Computed values

compound & symmetry & method & N(E) within ~0.2 eV of E$_{F}$ [states/eV per atom] \\
\hline
Ta$_{2}$W$_{7}$ & P-3m1 & r²SCAN & 0.322 \\
SrHg$_{2}$O$_{3}$ & Immm & AM05 & 0.225 \\